Computed values

TiRu5Si4 (P4/mmm), (101) surface, 8.6 Å film by DFT (r2SCAN) -> electronic DOS in a window of about ±0.2 eV centered on the Fermi energy 0.438 states/eV per atom
La3Ni2Ge2 (Immm), (100) surface, 4.3 Å film by hybrid DFT (HSE06) -> electronic DOS in a window of about ±0.2 eV centered on the Fermi energy 0.795 states/eV per atom
Ca3CuN2O (P4/mmm), (110) surface, 7.4 Å film by DFT (r2SCAN) -> electronic DOS in a window of about ±0.2 eV centered on the Fermi energy 0.610 states/eV per atom
monoclinic Ca2Pd6Ga (001) (C2/m, monoclinic), 17.6-Å-thick slab by r2SCAN+D3(BJ)-ATM -> electronic DOS in a window of about ±0.2 eV centered on the Fermi energy 0.351 states/eV per atom
tetragonal Cr3Si4 (110) (I4/mmm, tetragonal), 8.5-Å-thick slab by hybrid DFT (HSE06) -> electronic DOS in a window of about ±0.2 eV centered on the Fermi energy 0.244 states/eV per atom
tetragonal BaCuSi (100) (P4/nmm, tetragonal), 10.4-Å-thick slab by DFT (PBEsol) -> electronic DOS in a window of about ±0.2 eV centered on the Fermi energy 0.491 states/eV per atom
BaNiGa2 (Cmcm), (001) surface, 3.5 Å film by DFT (r2SCAN) -> electronic DOS in a window of about ±0.2 eV centered on the Fermi energy 0.856 states/eV per atom
Ir2CoZn (I-4m2), (100) surface, 9.2 Å film by hybrid DFT (HSE06) -> electronic DOS in a window of about ±0.2 eV centered on the Fermi energy 0.429 states/eV per atom, spin polarisation of the electronic states near the Fermi level 15.66 %, highest spin magnetic moment among all atomic sites 2.160 μB
rhombohedral Ag2Cu5 (11-20) (R-3m, rhombohedral), 4.0-Å-thick slab by DFT-LDA (remark: doubtful) -> electronic DOS in a window of about ±0.2 eV centered on the Fermi energy 0.275 states/eV per atom
tetragonal ZrInTe (I4/mmm, tetragonal) by HSE12s -> electronic DOS in a window of about ±0.2 eV centered on the Fermi energy 0.401 states/eV per atom
rhombohedral Ta2NbWC4 (11-20) (R3m, rhombohedral), 4.7-Å-thick slab by hybrid DFT (HSE06) -> electronic DOS in a window of about ±0.2 eV centered on the Fermi energy 0.411 states/eV per atom
tetragonal SrNi2P2 (100) (I4/mmm, tetragonal), 7.8-Å-thick slab by DFT (r2SCAN) -> electronic DOS in a window of about ±0.2 eV centered on the Fermi energy 0.559 states/eV per atom
cubic NiCuTe (F-43m, cubic) by OFR2 -> electronic DOS in a window of about ±0.2 eV centered on the Fermi energy 0.519 states/eV per atom, mean magnitude of the group velocity on the Fermi surface 5.942 10⁵ m/s
rhombohedral Zr3NbSe8 (R-3m, rhombohedral), two-dimensional (2D) nanosheet, 1L by r2SCAN+D3(BJ) -> electronic DOS in a window of about ±0.2 eV centered on the Fermi energy 0.391 states/eV per atom
fluorite-type PtSn2 (Fm-3m), (110) surface, 9.1 Å film by vdW-DF3-opt1 -> electronic DOS in a window of about ±0.2 eV centered on the Fermi energy 0.321 states/eV per atom
tetragonal Co4Ni5 (001) (I4/mmm, tetragonal), 6.9-Å-thick slab by DFT (r2SCAN) -> electronic DOS in a window of about ±0.2 eV centered on the Fermi energy 0.994 states/eV per atom, spin polarisation of the electronic states near the Fermi level -71.99 %, highest spin magnetic moment among all atomic sites 2.096 μB
Hf3NbN4 (R-3m), (11-20) surface, 7.9 Å film by optPBE-vdW -> electronic DOS in a window of about ±0.2 eV centered on the Fermi energy 0.534 states/eV per atom
cubic MgPtPdGe (110) (F-43m, cubic), 6.6-Å-thick slab by hybrid DFT (HSE06) (remark: doubtful) -> electronic DOS in a window of about ±0.2 eV centered on the Fermi energy 0.314 states/eV per atom
monoclinic IrPtGe2 (010) (P2_1/m, monoclinic), 7.4-Å-thick slab by v2-sregTM -> electronic DOS in a window of about ±0.2 eV centered on the Fermi energy 0.497 states/eV per atom
rhombohedral TiTe2 (R-3m, rhombohedral) by HSE06+D3(BJ) -> electronic DOS in a window of about ±0.2 eV centered on the Fermi energy 0.287 states/eV per atom, mean magnitude of the group velocity on the Fermi surface 4.828 10⁵ m/s
orthorhombic BaAg2VS4 (I222, orthorhombic) by DFT (PBEsol) -> electronic DOS in a window of about ±0.2 eV centered on the Fermi energy 0.439 states/eV per atom, spin polarisation of the electronic states near the Fermi level 97.66 %, G_H 12.78 GPa, Young's modulus (Voigt–Reuss–Hill average) 35.11 GPa, highest spin magnetic moment among all atomic sites 0.907 μB, Voigt-Reuss-Hill Poisson ratio ν_VRH 0.374
rhombohedral Ti7Cr6 (10-11) (R-3m, rhombohedral), 12.3-Å-thick slab by DFT (r2SCAN) -> electronic DOS in a window of about ±0.2 eV centered on the Fermi energy 1.101 states/eV per atom
FeSb2O6 (P42/mnm), (100) surface, 4.7 Å film by DFT (PBEsol) -> electronic DOS in a window of about ±0.2 eV centered on the Fermi energy 0.183 states/eV per atom, spin polarisation of the electronic states near the Fermi level -48.73 %
tetragonal LaIr2In2 (I4/mmm, tetragonal) by DFT (PBEsol) -> electronic DOS in a window of about ±0.2 eV centered on the Fermi energy 0.750 states/eV per atom, elastic stiffness constant C11 153.3 GPa, elastic stiffness constant C12 86.77 GPa, elastic stiffness constant C13 118.8 GPa, elastic stiffness constant C33 185.1 GPa, elastic stiffness constant C44 -3.19 GPa